Calculated properties

HCOOH on bare C-type (bixbyite) In₂O₃(111), molecularly adsorbed at 0.56 per nm²
functional: r2SCAN+rVV10
remark: at best metastable, as a reacted form is lower in r2SCAN+rVV10; a bond of the surface opens
shortest bond from adsorbate O to surface In: 2.17 Å
shortest bond from adsorbate C to surface O: 1.35 Å
largest change in C-O bond length on adsorption: 0.233 Å
largest change in O-H bond length on adsorption: -0.006 Å
largest change in C-H bond length on adsorption: 0.002 Å